Calculated properties

Formula  Symmetry  Case  Functional  Energy of substitution [eV]
Mg₂ZrTiN₄  P2/m, no. 10  scandium-on-zirconium substitution, 1 in 4  DFT (r2SCAN)  1.08